DFT results

transition-state theory on r2SCAN+rVV10 gives H2 adsorbed on AlN(0001), with NH2 on three in four of the top Al atoms and NH3 on the rest, carrying the product of N-H* + Ru(dmpd)2 → N-Ru(dmpd)* + Hdmpd (slab cell with a surface area of 1.00 nm²) (remark: not checked against measurements; the polar slab has an unscreened field; the precursor's own reaction is doubtful; the reference surface relaxed to a lower form) a log₁₀ of the Arrhenius prefactor for desorption of the intact molecule, in s⁻¹, at 250 °C of 11.8, a log10 of the rate constant for non-dissociative desorption in s⁻¹ at 150 °C of 12.0, a log10 of the rate constant for non-dissociative desorption in s⁻¹ at 250 °C of 12.0, a log10 of the rate constant for non-dissociative desorption in s⁻¹ at 350 °C of 11.9 and a log10 of the rate constant for non-dissociative desorption in s⁻¹ at 450 °C of 11.9.
transition-state theory on r2SCAN+rVV10 gives (cyclopentadienyl)tris(dimethylamido)hafnium adsorbed on a full inhibitor layer of 1,3-dimethylimidazol-2-ylidene (bound by IMe + H* → C5H9N2*; 0.8 per nm²) on amorphous HfO2 with 6.7 OH per nm² (1.19 nm² cell) (remark: not checked against measurements; it binds more strongly between the inhibitors; one patch of a glass that a learned potential made; with estimated vibrations) a log₁₀ of the Arrhenius prefactor for desorption of the intact molecule, in s⁻¹, at 250 °C of 23.0, a log10 of the rate constant for non-dissociative desorption in s⁻¹ at 150 °C of 7.4, a log10 of the rate constant for non-dissociative desorption in s⁻¹ at 250 °C of 10.4 and a log10 of the rate constant for non-dissociative desorption in s⁻¹ at 350 °C of 12.4.
transition-state theory on r2SCAN+rVV10 predicts that H2 adsorbed on a full inhibitor layer of pyridine (bound by pyridine → C5H4N* + ½ H2; 4.6 per nm²) on bare Mo(110) (1.54 nm² cell) (remark: this method missed its lab check on layers' densities and losses) has a log₁₀ of the Arrhenius prefactor for desorption of the intact molecule, in s⁻¹, at 250 °C of 12.6, a log10 of the rate constant for non-dissociative desorption in s⁻¹ at 250 °C of 12.9, a log10 of the rate constant for non-dissociative desorption in s⁻¹ at 350 °C of 12.8 and a log10 of the rate constant for non-dissociative desorption in s⁻¹ at 450 °C of 12.8.
transition-state theory on r2SCAN+rVV10 predicts that tris(cyclopentadienyl)lanthanum adsorbed on a full inhibitor layer of (dimethylamino)trimethylsilane (bound by SiMe3(NMe2) → SiC5H14N* + ½ H2; 2.0 per nm²) on bare W(110) (1.48 nm² cell) (remark: not checked against measurements; it binds more strongly between the inhibitors; with estimated vibrations) has a log₁₀ of the Arrhenius prefactor for desorption of the intact molecule, in s⁻¹, at 250 °C of 19.6.
transition-state theory on r2SCAN+rVV10 gives H2 adsorbed on β-Si3N4(0001) with 6.0 OH and 6.0 NH per nm², carrying the product of O-H* + Ru(PhEt)(Et-chd) → O-Ru(PhEt)(Et-chd·H)* (slab cell with a surface area of 1.50 nm²) (remark: not checked against measurements; the slab has a lower form) a log₁₀ of the Arrhenius prefactor for desorption of the intact molecule, in s⁻¹, at 250 °C of 12.8, a log10 of the rate constant for non-dissociative desorption in s⁻¹ at 150 °C of 12.9, a log10 of the rate constant for non-dissociative desorption in s⁻¹ at 250 °C of 12.9, a log10 of the rate constant for non-dissociative desorption in s⁻¹ at 350 °C of 12.9 and a log10 of the rate constant for non-dissociative desorption in s⁻¹ at 450 °C of 12.8.
transition-state theory on r2SCAN+rVV10 predicts that tricarbonyl(cycloheptatriene)molybdenum adsorbed on a full inhibitor layer of bis(dimethylamino)dimethylsilane (bound by SiMe2(NMe2)2 → SiC4H12N* + C2H6N*; 1.1 per nm²) on bare TiN(100) surface (slab cell with a surface area of 1.78 nm²) (remark: not checked against measurements; with estimated vibrations) has a log₁₀ of the Arrhenius prefactor for desorption of the intact molecule, in s⁻¹, at 250 °C of 20.2.
transition-state theory on r2SCAN+rVV10 predicts that H2 adsorbed on disordered RuO2 layer on Ru(0001), with 3.8 OH per nm² (a model of ruthenium's native oxide), carrying the product of MoCl5 → MoCl4* + Cl* (1.57 nm² cell) (remark: not checked against measurements; a structure isn't fully relaxed; one patch of a glass that a learned potential made; the precursor's own reaction is doubtful) has a log₁₀ of the Arrhenius prefactor for desorption of the intact molecule, in s⁻¹, at 250 °C of 12.5, a log10 of the rate constant for non-dissociative desorption in s⁻¹ at 150 °C of 12.9, a log10 of the rate constant for non-dissociative desorption in s⁻¹ at 250 °C of 12.9, a log10 of the rate constant for non-dissociative desorption in s⁻¹ at 350 °C of 12.8 and a log10 of the rate constant for non-dissociative desorption in s⁻¹ at 450 °C of 12.7.
transition-state theory on r2SCAN+rVV10 gives H2 adsorbed on a full inhibitor layer of bis(dimethylamino)dimethylsilane (bound by SiMe2(NMe2)2 + H* → SiC4H12N* + C2H7N; 2.8 per nm²) on wurtzite CoO(0001) with 5.7 bridging OH per nm² (a model of cobalt's native oxide) (1.40 nm² cell) (remark: this method missed its lab check on layers' densities and losses) a log₁₀ of the Arrhenius prefactor for desorption of the intact molecule, in s⁻¹, at 250 °C of 11.6, a log10 of the rate constant for non-dissociative desorption in s⁻¹ at 150 °C of 12.0, a log10 of the rate constant for non-dissociative desorption in s⁻¹ at 250 °C of 12.0, a log10 of the rate constant for non-dissociative desorption in s⁻¹ at 350 °C of 11.9 and a log10 of the rate constant for non-dissociative desorption in s⁻¹ at 450 °C of 11.8.